When trigonal As2Se3 [P-3m1] (under biaxial strain of +0.8% in the (0001) plane) is calculated with rev-vdW-DF2, the E_strained − E_unstrained is 1.087 meV per atom and the average of the two in-plane principal stresses (tension taken as positive) is 0.893 GPa.
When orthorhombic MgZn4S3Te2 [Imm2] (under uniaxial strain of +2% in the [100] direction) is calculated with PET-OMat-S (machine-learned potential), the E_strained − E_unstrained is 2.072 meV per atom and the uniaxial stress σ (positive in tension) is 1.351 GPa.